First-principles data

[HSE06] chalcopyrite zinc silicon nitride, +2.4% biaxial strain in the (001) plane, other dimensions held: calculated band gap = 4.35 eV